With SevenNet-0 (machine-learned potential), we obtain for CsNbSe3 in Pm-3m a min. optical phonon freq. at Γ (imag. as negative) of -143.8 cm-1.

Calculations on AlBN2 in P3m1 (+4.5% biaxial strain in the (0001) plane, other dimensions held) with PBE yield a calculated minimum direct band gap of 3.992 eV.